Calculated properties

Calculations on Al substituting for Ge (Al$_\text{Ge}$) (site 4 of 7) in ordered Ge$_{0.7}$Si$_{0.3}$ (Cm) (1 in 21) with GFN1-xTB (tight binding) yield a calculated HOMO-LUMO gap of 0.000 eV.